SrAu2ZnGa(100) surface (I-4m2, tetragonal), thickness t = 8.6 Å by HSE06 (remark: doubtful) → density of states N(E) averaged over approximately E_F ± 0.2 eV 0.394 states/eV per atom
FeCo4Ni8 (C2/m), (100) surface, 11.7 Å film by AM05 → density of states N(E) averaged over approximately E_F ± 0.2 eV 1.263 states/eV per atom, near-E_F spin polarization -76.38 %, maximum spin magnetic moment on a single atom 2.625 Bohr magnetons
HfTi3Pd2 (P4mm), (110) surface, 8.8 Å film by r²SCAN+rVV10 → density of states N(E) averaged over approximately E_F ± 0.2 eV 1.094 states/eV per atom
Ta2W3(001) surface (P4/mmm, tetragonal), thickness t = 8.0 Å by PBEsol → density of states N(E) averaged over approximately E_F ± 0.2 eV 1.366 states/eV per atom